DFT results

When lattice diffusion of Ru in Ir is calculated with r²SCAN (remark: this method missed its lab check; not relaxed in its magnetic state), the Ru–V pair migration energy (Ir sites) is 2.76 eV.